First-principles data

Crystal & Symmetry & System & Method & Seebeck coefficient at 300 K (doping 1e+18 per cm³) [μV/K] & Seebeck coefficient at 300 K (doping 1e+19 per cm³) [μV/K] & Seebeck coefficient at 300 K (doping 1e+20 per cm³) [μV/K] \\
\hline
SrMg₂O₃ & Immm & CB electrons & HSE06 with spin–orbit coupling & -377 & -189 & -57 \\